First-principles data

Within one-shot HSE06 on r²SCAN+rVV10 orbitals and geometries, a substrate-free ZrO2 film 6 cation layers thick, cut parallel to the (111) plane of the monoclinic P21/c crystal (clean surface) (remark: not checked against measurements; the k-mesh can miss a band edge) is found to have an electron affinity (from the bulk band edge, mean of both faces) of 2.65 eV.
Within r²SCAN+rVV10, a free-standing (110)-oriented film of polar orthorhombic HfO2 (Pmn21, 3 cation layers thick) (indices in the a, b, c = 3.4, 5.1, 3.8 Å setting, adsorbate-free) (remark: not checked against measurements; the k-mesh can miss a band edge) is found to have an electron affinity (from the bulk band edge, mean of both faces) of 2.88 eV.
a substrate-free Hf0.5Zr0.5O2 film 6 cation layers thick, cut parallel to the (100) plane of the antipolar Pbca crystal (hkl for a 10.0 × 5.2 × 5.1 Å cell, Hf/Zr planes alternating, 2 × (O → NH) per face per 27 Å²) was studied in HSE06 on r²SCAN+rVV10 geometries (remark: not checked against measurements; sensitive to the arrangement of H; the k-mesh can miss a band edge), where its electron affinity (from the bulk band edge, mean of both faces) equals 1.36 eV.